Simulation summary

crystal & case & method & remark & relative energy of the final state (zero: separated neutral dangling bond and H₂O gas molecule) [eV] \\
\hline
N3≡Ga• dangling bond near the HfO₂/GaN(0001) interface & 0.7 Å into the GaN from interface 1, the Ga face, (0001), of GaN against HfO2, total charge 0, reaction: Ga• + H2O → Ga-OH + H & LC-ωPBE & one path at one site in one model; the end was held apart, and is no minimum; the released atom ends up bonded, not free; not checked against measurements & 0.36 \\